GGA-PBEsol run on hexagonal Cu₃Sn intermetallic (P6₃/mmc, hexagonal), point defect Ti_Sn, 1-in-6 replacement finished: density of states within about 0.4 eV of the Fermi energy = 0.356 states/eV per atom
SOGGA run on monoclinic Nb₆Mo₅Al intermetallic (C2/m, monoclinic), point defect Zr_Nb (next to 2 Al, 6 Mo and 6 Nb), 1-in-12 replacement finished: density of states within about 0.4 eV of the Fermi energy = 0.667 states/eV per atom
HSE run on Ru3CoAl4 (P4/mmm), Pt substituting for Co, 1 in 4 finished: density of states within about 0.4 eV of the Fermi energy = 0.452 states/eV per atom
r²SCAN run on L12 NbRu₃, point defect Ag_Ru, 1-in-24 replacement finished: density of states within about 0.4 eV of the Fermi energy = 0.994 states/eV per atom